Calculations on Cs₂SnClBr₅ [I4mm] with DFT (PBEsol) yield a B0 of 11 GPa.